Within r²SCAN+rVV10, the reaction O-AlMe2* + O → O-AlMe(CH2)* + OH (hydrogen abstraction by a radical; following O-H* + AlMe3 → O-AlMe2* + CH4; the grafted Al is bonded to one O and one OH of the surface) on hydroxylated (101) surface of α-cristobalite SiO2, 4.9 OH nm⁻², all single silanols (cell cross-section 1.63 nm² parallel to the surface) is found to have a Bader charge of the reacting C atom at the transition state of -0.67 e, a Bader charge of the reacting H atom at the transition state of 0.12 e and a Bader charge of the reacting O atom at the transition state of -0.30 e. the reaction AlH(CH3)2* + CoCl2* → AlH(CH3)2Cl* + CoCl* on Al/Co-terminated CoAl(110) was studied in rev-vdW-DF2 (remark: this method missed its lab check; the program warned about an electronic state; close to its periodic image, so may depend on the cell's size; only an estimate, as no saddle converged; further bonds break past the saddle), where its activation barrier from the separately adsorbed reactants equals 0.18 eV. Within r²SCAN, substitutional In on the Al site at a pure-screw threading dislocation (b = c) in hexagonal AlN (space group #186) (Burgers vector b = [0001], ξ ∥ [0001], most stable core structure found, defect spacing of 10.0 Å along the dislocation line) (remark: this method missed its lab check in Si) is found to have a binding energy to the dislocation (positive if they attract, Fermi level 1.18 eV above the valence band) of 2.16 eV and a binding energy to the dislocation (positive if they attract, Fermi level 3.33 eV above the valence band) of 2.73 eV. Within ωB97M-V//ωB97X-D3(BJ), gaseous Mn(MeCp)(CO)3 (name: tricarbonyl(methylcyclopentadienyl)manganese) (remark: the double hybrid and the other functionals disagree) is found to have an adiabatic ionization energy of 7.25 eV. A Br substitutional on O in B-Ta2O5 (at the 4e position coordinated by 2 Ta atoms, mean bond length 1.91 Å, using elemental reservoirs) was studied in rev-vdW-DF2 with HSE06 band edges (remark: not checked against measurements), where its formation energy with Fermi level in mid gap equals 3.42 eV and its most stable charge with Fermi level in mid gap equals 1 e. polar orthorhombic (Pca21) Hf0.5Zr0.5O2 with Si on 6.25% of the cation sites (clamped to the polar phase's (001) plane at 0% biaxial strain, in its own lowest orientation, one quasi-random Hf15Zr15Si2O64 cell) was studied in LDA (remark: not checked against measurements), where its calculated band gap (counting any defect levels) equals 4.0 eV. Within PBE0-D3(BJ)//ωB97X-D3(BJ), the gas-phase dissociative electron attachment e⁻ + Ta(NEt)Br3 → Ta(NEt)Br2⁻ + Br (remark: not checked against measurements; a ground state's spin is unsure) is found to have a thermochemical threshold energy at 0 K of 2.86 eV. the clean m-HfO2(-111) surface with an adsorbed In_2 cluster (lowest-energy structure found, unreacted with the surface) was studied in PBEsol (remark: the same calculation in r2SCAN+rVV10 missed its lab check), where its binding energy per atom against isolated adatoms (positive if bound) equals 0.32 eV, its energy to detach one atom as an isolated adatom equals 0.63 eV and its binding energy per atom against free atoms (positive if bound) equals 1.73 eV.